Simulation summary

* Ba₂OSe (Cmc2₁, orthorhombic): r2SCAN+rVV10 Vzz at the O nucleus 2.19 ×10²¹ V/m², oxygen electric field gradient (EFG) asymmetry parameter 0.72, magnitude of CQ(O) 1.35 MHz, O NQR frequency ν_NQR (highest line) 0.375 MHz, Vzz at the Se nucleus -5.00 ×10²¹ V/m², selenium electric field gradient (EFG) asymmetry parameter 0.45
* Mo₂TaSe₄S₂ (R3m, rhombohedral): r2SCAN+rVV10 N(EF) including spin-orbit coupling 0.25 per eV per atom
* BiZrCa (I4/mmm, tetragonal): r2SCAN+rVV10 real part of the relative permittivity at 633 nm 4.3, imaginary relative permittivity (2nk) at 633 nm 7.4
* Co₂La₅B₆ (R3̄m, rhombohedral): r2SCAN meta-GGA B 2p electron count per atom (filled states) 2.4, DOS-weighted average of E − EF over occupied B 2p states -4.49 eV
* TbK₂IO₆ (Fm3̄m, cubic): r2SCAN meta-GGA E(VB) − E(VB−1) 0.00 eV
* ZnPdHf (P4/mmm, tetragonal): r2SCAN meta-GGA N(EF) including spin-orbit coupling 0.29 per eV per atom
* Ag₂IrY₈ (C2/m, monoclinic): r2SCAN meta-GGA Y 4d electron count per atom (filled states) 2.1, DOS-weighted average of E − EF over occupied Y 4d states -1.40 eV, Ir 5d electron count per atom (filled states) 8.0, DOS-weighted average of E − EF over occupied Ir 5d states -2.80 eV, Ag 4d electron count per atom (filled states) 9.7, DOS-weighted average of E − EF over occupied Ag 4d states -5.23 eV
* ScY₃O (Pm3̄m, cubic): r2SCAN meta-GGA real part of the relative permittivity at 633 nm 0.06, imaginary relative permittivity (2nk) at 633 nm 15